Calculated properties

With PBEsol, we obtain for SrCaHf2O6 (space group I-42m) a density of 7.386 g/cm³, a mean distance to the nearest neighbour of 2.152 Å, a lattice constant a of 5.639 Å, a lattice constant c of 8.211 Å and a mean distance from the Hf site to its 6 nearest neighbours of 2.061 Å.